Q: What does r²SCAN give for Sc4Rh3Au (space group P4/mmm) (remark: metallic, and in good metals electrons carry most of the heat)?
A: The ratio of bulk modulus to shear modulus is 2.61, the longitudinal wave speed cL is 5.05 km s⁻¹, the shear wave velocity is 2.55 km s⁻¹, the mean sound speed is 2.86 km s⁻¹, the Debye temperature is 329 K and the minimum phonon thermal conductivity is 0.84 W/m-K.

Q: What does r2SCAN+rVV10 give for C16H20CuN14 (space group P-1)?
A: The ratio of bulk modulus to shear modulus is 2.69, the longitudinal wave speed cL is 4.14 km s⁻¹, the shear wave velocity is 2.06 km s⁻¹, the mean sound speed is 2.32 km s⁻¹, the Debye temperature is 335 K and the minimum phonon thermal conductivity is 1.1 W/m-K.